Simulation summary

ZrO₂(1̄11) (monoclinic, fluorinated surface, 18.0 F/nm²), reaction Zr(OCH3)* + F* + Si(CH3)3(OCH3)(g) → Zr(OCH3)2* + SiF(CH3)3(g) at a top Zr atom (originally bonded to 6 F; already out on the surface, 6.4 Å from its lattice site), 1.33 nm² supercell with the surface rebuilt | rev-vdW-DF2//r2SCAN+rVV10 (remark: not checked against measurements; includes a rearrangement of the surface; the surface has many rebuilt forms, and lower ones may exist; the surface is metastable, as it has a lower form) | ΔE_rxn for the ligand-uptake step -0.53 eV